Simulation summary

compound; space group; system; theory; remark; formation energy [eV/atom]
Al2B3N5; Cm; -; DFT-PBEsol; -; -1.14
Mg2S3SeZn2; P1; P1-type order, 67% pairs of dissimilar atoms; DFT (r2SCAN); -; -1.26
AlGa7Sb8; P-4m2; -; DFT-PBEsol; -; -0.12
IrNi3Si4; R3; -; optB88-vdW; doubtful: it includes the strain energy of another functional's geometry; -0.34
Al3Ga3N4P2; Amm2; -; PET-OMAD-S (machine-learned potential); doubtful: it includes the strain energy of another functional's geometry; -0.34
Ca4BiSbO; I4mm; -; MACE-MPA-0 (machine-learned potential); -; -1.61
O6Pb2TaTi; Pmm2; -; DFT-PBE; -; -2.22
Fe2Si3Tm3; Cmcm; -; DFT-PBE; -; -0.69